We ran rev-vdW-DF2 on Mo(CH2CHCH2)Cp(CO)2 adsorbed on Mo(110) precovered with 11.4 H per nm² (slab cell with a surface area of 1.75 nm²) (remark: this method missed its lab check on clean surfaces; an adsorbed state may be short-lived; it may split as it lands) and found that its ΔΔE_ads vs. clean surface (positive = weaker binding) is 1.79 eV.